First-principles data

beta-gallia, substitutional Be impurity at the Ga site, charge +1, spin 1, on the Ga site with 4 O at a mean 1.84 Å, about C1 symmetry, nucleus: Ga with 4 O at 1.83 to 1.87 Å, 5.13 Å from the atom with the most spin; r2SCAN on HSE06 geometries (remark: a lower, rearranged state exists; the isotropic part lacks core polarization; in a test radical the isotropic part was over 25% off the all-electron value); isotropic hf interaction constant a of ⁶⁹Ga: -15.9 MHz; b(⁶⁹Ga) (axial hf term, A∥ = a + 2b): 0.42 MHz
gallium mononitride (GaN), Ir interstitial defect, charge 0, spin 1/2, about Cs symmetry, nucleus: Ga with 4 N at 1.91 to 2.06 Å and 1 Ir at 2.43 Å, 2.43 Å from the atom with the most spin, mean of 2 alike; DD-PBE0 on HSE06 geometries (remark: the isotropic part lacks core polarization); isotropic hf interaction constant a of ⁶⁹Ga: -91.6 MHz; b(⁶⁹Ga) (axial hf term, A∥ = a + 2b): 4.80 MHz
zinc-blende GaAs in F-43m, interstitial Pt, charge +1, spin 1/2, about C1 symmetry, nucleus: Ga with 4 As at 2.41 to 2.75 Å and 1 Pt at 2.49 Å, 2.75 Å from the atom with the most spin; DD-PBE0 on HSE06 geometries (remark: the isotropic part lacks core polarization); isotropic hf interaction constant a of ⁶⁹Ga: -12.8 MHz; b(⁶⁹Ga) (axial hf term, A∥ = a + 2b): -2.45 MHz